Simulation summary

With GGA-PBE, we obtain for a (11-20) slab of CdSe2Zn (R3m) (d_slab = 4.2 Å) a VBM depth below vacuum of 5.82 eV.